First-principles data

| Crystal | Symmetry | Case | Method | Lowest optical phonon frequency at Γ (imaginary shown as negative) [cm⁻¹] | Average lattice thermal conductivity at 300 K [W/(m·K)] | Basal-plane (⊥ c) lattice thermal conductivity at T = 300 K [W/(m·K)] | κ_L,c(300 K) [W/(m·K)] | κ_l,avg (300 K, no isotope scattering) [W/(m·K)] |
|---|---|---|---|---|---|---|---|---|
| InAl2PAs2 | P3m1 | -1.5% uniaxial strain along [1-100] | DFT-PBEsol | 46.53 | 16.73 | 19.94 | 10.30 | 16.74 |